Calculated properties

[r2SCAN on r2SCAN+rVV10 geometries] dehydrated a-SiO2 (strained, exposed Si sites, 1.4 free OH nm⁻²), O atom (bonded to C, and to Si of the surface) of intact adsorbed acetone, adsorption density 0.69 nm⁻² (remark: one small patch, and a learned potential made the glass; the surface is metastable, as it has a lower form; at best metastable, as a reacted form is lower): Bader charge of O (ground state) = -1.28 e
[r2SCAN] baddeleyite-type hafnia, F interstitial neighboring F replacing O, defect charge 0, O site with CN = 3, host d(O–Hf) = 2.04–2.14 Å: Bader charge of O (one atom 2.9 Å from the defect's centre) = -1.28 e, Bader charge of O (one atom 3.1 Å from the defect's centre) = -1.34 e, Bader charge of O (one atom 3.2 Å from the defect's centre) = -1.34 e, Bader charge of Hf (one atom 3.3 Å from the defect's centre) = 2.67 e, Bader charge of O (one atom 3.3 Å from the defect's centre) = -1.27 e, Bader charge of O (one atom 3.5 Å from the defect's centre) = -1.34 e
[r2SCAN] sapphire (aluminum oxide), O vacancy neighboring La replacing Al, net charge 0 e (remark: the vacancy's electrons may be shared out unevenly): Bader charge of O (mean over 2 atoms 2.6 Å from the defect's centre, the higher in value of 2 sorts there) = -1.58 e, Bader charge of O (one atom 2.7 Å from the defect's centre) = -1.69 e, Bader charge of O (one atom 2.8 Å from the defect's centre) = -1.67 e, Bader charge of O (one atom 3.2 Å from the defect's centre, the lower in value of 2 sorts there) = -1.69 e, Bader charge of O (one atom 3.2 Å from the defect's centre, the higher in value of 2 sorts there) = -1.63 e, Bader charge of O (mean over 2 atoms 3.3 Å from the defect's centre) = -1.71 e